Computed values

When platinum (111) held at 50 °C under a pressure of 100 Pa is calculated with PBE, the minimum exchange energy with the second layer is 0.00 eV, the OH + H reaction barrier is 0.24 eV and the log10 of the cleaning time in s is 3.21.
When the (001) face of PbFCl-type lanthanum fluorosulfide is calculated with r2SCAN+rVV10, the E_vac − E_VBM is 6.60 eV.
We ran r2SCAN+rVV10 on LiY2Ru (Amm2) and found that its calculated density is 5.46 g/cm³, its formation energy ΔE_cp relative to the most competing phases is 183 meV/atom, its cohesive energy (E_coh) is 4.30 eV/atom and its DOS at E_F is 0.61 per eV per atom.
We ran r²SCAN on lithium aluminum disulfide (LiAlS2) (P3m1) and found that its theoretical E_g is 2.12 eV.